Calculated properties

Compound	Case	Theory	Remark	Result
a-Si3N4 slab terminated by NH2 (4.3 nm⁻²) and NH (4.3 nm⁻²)	reaction N-H* + Ru(EtCp)2 → N-Ru(EtCp)* + EtCpH (Ru(EtCp)2 = bis(ethylcyclopentadienyl)ruthenium), 10 Pa gas pressure, 1.16 nm² cell	transition-state theory on ωB97M-V//r²SCAN+rVV10	r2SCAN+rVV10 missed its lab check on sticking probabilities; a higher saddle may lie on the way; a lower path may exist; crowded by its periodic images; its edge-sharing tetrahedra may be unusually reactive; one patch of a glass that a learned potential made; the slab has a lower form	log10 of the net turnover frequency in s⁻¹ at 150 °C, neglecting competing reactions -24.4; log10 of the net turnover frequency in s⁻¹ at 250 °C, neglecting competing reactions -20.1; log10 of the net turnover frequency in s⁻¹ at 350 °C, neglecting competing reactions -17.0; log10 of the net turnover frequency in s⁻¹ at 450 °C, neglecting competing reactions -14.8
amorphous TiO2 with 4.1 OH per 100 Å² of surface	reaction O-H* + Ti(NMe2)4 → O-Ti(NMe2)3* + HNMe2 (Ti(NMe2)4 = tetrakis(dimethylamido)titanium) at a full inhibitor layer of (dimethylamino)trimethylsilane (bound by SiMe3(NMe2) + H* → SiC3H9* + C2H7N; 3.4 per nm²), less one molecule per cell,, 10 Pa gas pressure, 1.46 nm² cell	transition-state theory on optB88-vdW//r²SCAN+rVV10	not checked against measurements; one patch of a glass that a learned potential made; with estimated vibrations	log10 of the net turnover frequency in s⁻¹ at 150 °C, neglecting competing reactions 4.2; log10 of the net turnover frequency in s⁻¹ at 250 °C, neglecting competing reactions 4.2; log10 of the net turnover frequency in s⁻¹ at 350 °C, neglecting competing reactions 4.0
clean TiN(100)	reaction WCl5 → WCl4* + Cl* at a full inhibitor layer of acetylacetone (enol) (bound by Hacac → C5H7O2* + ½ H2; 3.4 per nm²), less one molecule per cell,, 10 Pa gas pressure, 1.78 nm² cell	transition-state theory on r²SCAN+rVV10	not checked against measurements; from a constrained structure, not a true saddle; with estimated vibrations	log10 of the net turnover frequency in s⁻¹ at 250 °C, neglecting competing reactions 4.1; log10 of the net turnover frequency in s⁻¹ at 400 °C, neglecting competing reactions 4.0; log10 of the net turnover frequency in s⁻¹ at 550 °C, neglecting competing reactions 4.0
W (110), bare	reaction Hf(NMe2)4 → C8H23HfN4* + H* (by C-H scission; Hf(NMe2)4 = tetrakis(dimethylamido)hafnium) at a full inhibitor layer of methanesulfonic acid (bound by MeSO3H → CH3SO3* + ½ H2; 6.1 per nm²), 10 Pa gas pressure, 1.48 nm² cell	transition-state theory on rev-vdW-DF2//r²SCAN+rVV10	not checked against measurements; a product has no bond to the surface, and might desorb; an inhibitor lifts off the surface, over an unknown barrier; an unconfirmed saddle; assumes that the H is carried off; includes a rearrangement of the surface; the inhibitors move aside, over an unknown barrier; with estimated vibrations	log10 of the net turnover frequency in s⁻¹ at 150 °C, neglecting competing reactions -12.6; log10 of the net turnover frequency in s⁻¹ at 250 °C, neglecting competing reactions -11.5; log10 of the net turnover frequency in s⁻¹ at 350 °C, neglecting competing reactions -10.7
methylated a-SiO2 (SiOCH model) with 2.8 Si-CH3 and 1.4 OH per nm²	reaction toluidine → C7H8N* + H* (by N-H scission, opening one of the surface's Si-O bonds; toluidine = p-toluidine), 10 Pa gas pressure, 1.45 nm² cell	transition-state theory on HSE06-D3(BJ)//r²SCAN+rVV10	r2SCAN+rVV10 missed its lab check on sticking probabilities; one patch of a glass that a learned potential made; the product can fall back, so it assumes a further step that takes 1 s; the slab may have a lower form; with estimated vibrations	log10 of the net turnover frequency in s⁻¹ at 150 °C, neglecting competing reactions -19.2; log10 of the net turnover frequency in s⁻¹ at 250 °C, neglecting competing reactions -18.4; log10 of the net turnover frequency in s⁻¹ at 350 °C, neglecting competing reactions -17.9; log10 of the net turnover frequency in s⁻¹ at 450 °C, neglecting competing reactions -17.5
Cu (111), bare	reaction Ru(tmm)(CO)3 → Ru(CO)3* + tmm* (Ru(tmm)(CO)3 = tricarbonyl(trimethylenemethane)ruthenium) at a full inhibitor layer of hexanethiol (bound by HexSH → C6H13S* + ½ H2; 6.1 per nm²), less one molecule per cell,, 10 Pa gas pressure, 1.48 nm² cell	transition-state theory on optB88-vdW//r²SCAN+rVV10	not checked against measurements; a surface atom is drawn up, over an unknown barrier; from a constrained structure, not a true saddle; the final products' energy is unknown; with estimated vibrations	log10 of the net turnover frequency in s⁻¹ at 150 °C, neglecting competing reactions -40.3; log10 of the net turnover frequency in s⁻¹ at 250 °C, neglecting competing reactions -32.6; log10 of the net turnover frequency in s⁻¹ at 350 °C, neglecting competing reactions -27.4
amorphous HfO2 with 6.7 OH per nm²	reaction OH* + SiMe3(NHSiMe3) → hmds* + H2O (SiMe3(NHSiMe3) = hexamethyldisilazane), 1.19 nm² cell, gas at 10 Pa	transition-state theory on optB88-vdW//r²SCAN+rVV10	r2SCAN+rVV10 missed its lab check on sticking probabilities; one patch of a glass that a learned potential made; with estimated vibrations	log10 of the net turnover frequency in s⁻¹ at 150 °C, neglecting competing reactions -9.0; log10 of the net turnover frequency in s⁻¹ at 250 °C, neglecting competing reactions -7.6; log10 of the net turnover frequency in s⁻¹ at 350 °C, neglecting competing reactions -6.6; log10 of the net turnover frequency in s⁻¹ at 450 °C, neglecting competing reactions -5.9
amorphous Ta2O5 with 4.7 OH per 100 Å² of surface	reaction Hf(OtBu)4 → Hf(OtBu)3* + OtBu* (Hf(OtBu)4 = tetrakis(tert-butoxo)hafnium), 10 Pa gas pressure, 1.27 nm² cell	transition-state theory on rev-vdW-DF2//r²SCAN+rVV10	this method missed its lab check on sticking probabilities; crowded by its periodic images; one patch of a glass that a learned potential made; the product can fall back, so it assumes a further step that takes 1 s; the slab has a lower form; with estimated vibrations	log10 of the net turnover frequency in s⁻¹ at 150 °C, neglecting competing reactions -5.7; log10 of the net turnover frequency in s⁻¹ at 250 °C, neglecting competing reactions -5.2; log10 of the net turnover frequency in s⁻¹ at 350 °C, neglecting competing reactions -7.3; log10 of the net turnover frequency in s⁻¹ at 450 °C, neglecting competing reactions -9.1
hydroxylated monoclinic ZrO2(-111), with 4.5 bridging OH per nm²	reaction O-H* + Mo(MeCp)(CO)2(NO) → O-Mo(CO)2(NO)* + MeCpH (Mo(MeCp)(CO)2(NO) = dicarbonyl(methylcyclopentadienyl)(nitrosyl)molybdenum), 1.33 nm² cell, gas at 10 Pa	transition-state theory on HSE06-D3(BJ)//r²SCAN+rVV10	r2SCAN+rVV10 missed its lab check on sticking probabilities; with estimated vibrations	log10 of the net turnover frequency in s⁻¹ at 150 °C, neglecting competing reactions -0.3; log10 of the net turnover frequency in s⁻¹ at 250 °C, neglecting competing reactions -0.6; log10 of the net turnover frequency in s⁻¹ at 350 °C, neglecting competing reactions -0.8; log10 of the net turnover frequency in s⁻¹ at 450 °C, neglecting competing reactions -0.9
amorphous Al2O3 with 7.2 OH per 100 Å² of surface	reaction [C5H7O2]* + Ru(tmm)(CO)3 → [C5H7O2]Ru(tmm)(CO)2* + CO (Ru(tmm)(CO)3 = tricarbonyl(trimethylenemethane)ruthenium) at a full inhibitor layer of acetylacetone (enol) (bound by Hacac + OH* → C5H7O2* + H2O; 3.6 per nm²), 10 Pa gas pressure, 1.11 nm² cell	transition-state theory on optB88-vdW//r²SCAN+rVV10	not checked against measurements; an unconfirmed saddle; one patch of a glass that a learned potential made; the slab has a lower form; with estimated vibrations	log10 of the net turnover frequency in s⁻¹ at 150 °C, neglecting competing reactions -13.1; log10 of the net turnover frequency in s⁻¹ at 250 °C, neglecting competing reactions -10.9; log10 of the net turnover frequency in s⁻¹ at 350 °C, neglecting competing reactions -9.4
bare Mo(110)	reaction MoO2Cl2 → MoOCl2* + O* at a full inhibitor layer of 3-hexyne (bound by hexyne → C6H9* + ½ H2; 3.3 per nm²), 1.54 nm² cell, gas at 10 Pa	transition-state theory on r²SCAN+rVV10	not checked against measurements; from a constrained structure, not a true saddle; other bonds change too; the adsorbed precursor is ionized, so this holds only at about one per cell; the top may be a constrained point on the way into the layer; with estimated vibrations	log10 of the net turnover frequency in s⁻¹ at 250 °C, neglecting competing reactions -2.4; log10 of the net turnover frequency in s⁻¹ at 400 °C, neglecting competing reactions -2.0; log10 of the net turnover frequency in s⁻¹ at 550 °C, neglecting competing reactions -1.8
Ru (0001), bare	reaction AlCl3 → AlCl2* + Cl* at a full inhibitor layer of aniline (bound by aniline → C6H6N* + ½ H2; 1.9 per nm²), 10 Pa gas pressure, 1.57 nm² cell	transition-state theory on rev-vdW-DF2//r²SCAN+rVV10	not checked against measurements; an unconfirmed saddle; with estimated vibrations	log10 of the net turnover frequency in s⁻¹ at 150 °C, neglecting competing reactions 4.3; log10 of the net turnover frequency in s⁻¹ at 250 °C, neglecting competing reactions 4.3; log10 of the net turnover frequency in s⁻¹ at 350 °C, neglecting competing reactions 4.3
Si(100)-2×1:H, with a single H on every dimer atom	reaction Mo(cht)(CO)3 → Mo(cht)(CO)2* + CO (Mo(cht)(CO)3 = tricarbonyl(cycloheptatriene)molybdenum), 10 Pa gas pressure, 1.18 nm² cell	transition-state theory on HSE06-D3(BJ)//r²SCAN+rVV10	r2SCAN+rVV10 missed its lab check on sticking probabilities; with estimated vibrations	log10 of the net turnover frequency in s⁻¹ at 150 °C, neglecting competing reactions -12.3; log10 of the net turnover frequency in s⁻¹ at 250 °C, neglecting competing reactions -10.1; log10 of the net turnover frequency in s⁻¹ at 350 °C, neglecting competing reactions -8.6; log10 of the net turnover frequency in s⁻¹ at 450 °C, neglecting competing reactions -7.5
Co (0001), bare	reaction MoO2Cl2 → MoO2Cl* + Cl* at a full inhibitor layer of ethanol (bound by EtOH → C2H5O* + ½ H2; 5.4 per nm²), less one molecule per cell,, 10 Pa gas pressure, 1.47 nm² cell	transition-state theory on r²SCAN+rVV10	not checked against measurements; a higher saddle may lie on the way; the product can fall back, so it assumes a further step that takes 1 s; the reference layer relaxed to a lower form; with estimated vibrations	log10 of the net turnover frequency in s⁻¹ at 250 °C, neglecting competing reactions -2.2; log10 of the net turnover frequency in s⁻¹ at 400 °C, neglecting competing reactions -1.7; log10 of the net turnover frequency in s⁻¹ at 550 °C, neglecting competing reactions -1.4
amorphous WO3 with 4.1 OH per nm² (a model of tungsten's native oxide)	reaction [C4H12NSi]H* + MoCl5 → [C4H12NSi]MoCl4* + HCl at a full inhibitor layer of bis(dimethylamino)dimethylsilane (bound by SiMe2(NMe2)2 + 2 H* → SiC4H13N* + C2H7N; 2.0 per nm²), 1.46 nm² cell, gas at 10 Pa	transition-state theory on HSE06-D3(BJ)//r²SCAN+rVV10	not checked against measurements; a product has no bond to the surface, and might desorb; one patch of a glass that a learned potential made; other bonds change too; the reference layer relaxed to a lower form; with estimated vibrations	log10 of the net turnover frequency in s⁻¹ at 250 °C, neglecting competing reactions 3.9; log10 of the net turnover frequency in s⁻¹ at 400 °C, neglecting competing reactions 3.3; log10 of the net turnover frequency in s⁻¹ at 550 °C, neglecting competing reactions 2.8